Computed values

Ti5Si2Sb in I4/mcm, interstitial O by r²SCAN => O binding energy (one added atom) 5.31 eV, relaxation volume of one O interstitial 3.7 Å^3, change in total magnetic moment of the cell on adding one O atom 0.00 Bohr magnetons